{"compound": "monoclinic In₂PbBr₂I₂", "space_group": "C2/m", "method": "hybrid DFT (HSE06)", "calculated E_g [eV]": 2.26}
{"compound": "rhombohedral ordered Sc₀.₂₅In₀.₂₅Al₀.₅N", "space_group": "R-3m", "system": "under biaxial strain of -2.4% in the (0001) plane", "method": "hybrid DFT (HSE06)", "calculated E_g [eV]": 2.50}
{"compound": "rhombohedral ordered Mg₀.₅Cd₀.₅O", "space_group": "R-3m", "method": "PBE0", "calculated E_g [eV]": 3.56}
{"compound": "monoclinic Sc₂CuAl₃", "space_group": "Cm", "method": "rVV10", "calculated E_g [eV]": 0.00}
{"compound": "Zr2RhHg", "space_group": "P4/mmm", "method": "hybrid DFT (HSE06)", "remark": "doubtful: it relaxed to a cell whose proportions differ from the given one's by over 8%", "calculated E_g [eV]": 0.00}
{"compound": "Sc3BrCl2I6", "space_group": "Cm", "method": "HSE06+D3(BJ)", "calculated E_g [eV]": 3.37}
{"compound": "Y4Sc", "space_group": "I4/m", "system": "on the lattice of La4Sc", "method": "hybrid DFT (HSE06)", "calculated E_g [eV]": 0.00}
{"compound": "trigonal K₃ClBr₂", "space_group": "P-3m1", "method": "hybrid DFT (HSE06)", "calculated E_g [eV]": 5.62}
{"compound": "rhombohedral CaCuF₆", "space_group": "R-3", "system": "under biaxial strain of -1.6% in the (0001) plane", "method": "hybrid DFT (HSE06)", "remark": "doubtful: the run may have ended in a false, metastable or unconverged electronic or spin state", "calculated E_g [eV]": 0.00}
{"compound": "orthorhombic Ta₂Co₂Ir₃Rh", "space_group": "Fmmm", "method": "HSE12", "calculated E_g [eV]": 0.00}
{"compound": "rhombohedral ZnIn₂O₄ (zinc indate)", "space_group": "R3m", "method": "HSE06+D3(BJ)", "calculated E_g [eV]": 2.19}
{"compound": "trigonal Sr₃Ag₂Mg₂P₄", "space_group": "P-3m1", "system": "under biaxial strain of -2% in the (10-10) plane", "method": "CAM-B3LYP", "calculated E_g [eV]": 3.23}